First-principles data

cubic perovskite LaCoO$_{3}$, at 5 gigapascals by WC (remark: doubtful) -> net magnetization 0.31 μB/atom [experiment: LaCoO3 (phase not stated): saturation moment per atom 0.14 μB (epitaxial film under tensile strain)]